Computed values

- Ge$_{3}$As$_{2}$P(20$\bar{1}$) surface [#12], P termination above 2 As, from the bulk band edges: r2SCAN+rVV10 ionisation energy 4.81 eV
- La$_{2}$ScAlO$_{6}$ [#14], substitutional Zr impurity at the Sc site: r2SCAN with HSE06 band edges (remark: further charges may be stable) unpaired-spin count for q = +1 0.00, unpaired-spin count for q = 0 1
- Cr$_{3}$GaN(110) surface [#115], CrGaN termination above 2 Cr and, on the other side, 2 Cr termination above CrGaN: r²SCAN mean E$_{surf}$ 1.95 J m⁻², tensile surface stress averaged over both faces and all in-plane directions 1.3 N/m
- hexagonal GaN, substitutional Sc impurity at the Ga site complexed with a substitutional Mn impurity at the Ga site: HSE06 (remark: shallow levels aren't counted) most positive stable charge state 2 e, minimum stable defect charge q -1 e
- SmAuAl(100) surface [#62], Sm termination above Al: r²SCAN outward relaxation of surface Sm atoms relative to the slab center -0.30 Å
- K$_{3}$VO$_{3}$S [#11], substitutional F impurity at the O site, site 2e at 0.69 0.25 0.52: r2SCAN with HSE06 band edges free-to-bound emission linewidth at 300 K (hole capture in charge state 0) 0.61 eV
- Sc$_{2}$TeO$_{6}$ [#136]: r2SCAN with HSE06 band edges p-type pinning level above the valence band edge 1.38 eV, n-type pinning energy below the conduction band minimum 1.00 eV
- GeSSe (Se content 10.4%) [#62], chemically disordered alloy: r2SCAN+rVV10 V/N 21.4 Å³/atom